{"compound": "Ba4Al3Sn", "space_group": "Pmm2", "method": "r²SCAN", "electrons per atom (filled shells, Sn 5p)": 3.7, "band centre from the Fermi level (filled shells, Sn 5p) [eV]": -1.62}
{"compound": "BaCd(SeO3)2", "space_group": "Pnma", "method": "r²SCAN", "electrons per atom (filled shells, Ba 5p)": 6.0, "band centre from the valence band top (filled shells, Ba 5p) [eV]": -10.36, "electrons per atom (filled shells, Cd 4d)": 9.9, "band centre from the valence band top (filled shells, Cd 4d) [eV]": -6.63, "electrons per atom (filled shells, Se 4p)": 2.2, "band centre from the valence band top (filled shells, Se 4p) [eV]": -4.77}
{"compound": "TiRb2Cl4F2", "space_group": "No. 12", "method": "r2SCAN+rVV10", "electrons per atom (filled shells, Rb 4p)": 6.0, "band centre from the valence band top (filled shells, Rb 4p) [eV]": -8.39, "electrons per atom (filled shells, Ti 3d)": 2.0, "band centre from the valence band top (filled shells, Ti 3d) [eV]": -3.09, "electrons per atom (filled shells, Cl 3p)": 5.5, "band centre from the valence band top (filled shells, Cl 3p) [eV]": -1.36}
{"compound": "Bi2Te2Se", "space_group": "P21/m", "method": "r2SCAN+rVV10", "electrons per atom (filled shells, Bi 6s)": 2.0, "band centre from the valence band top (filled shells, Bi 6s) [eV]": -10.69, "electrons per atom (filled shells, Bi 6p)": 2.5, "electrons per atom (filled shells, Te 5s)": 1.9, "band centre from the valence band top (filled shells, Te 5s) [eV]": -10.53, "electrons per atom (filled shells, Te 5p)": 4.4}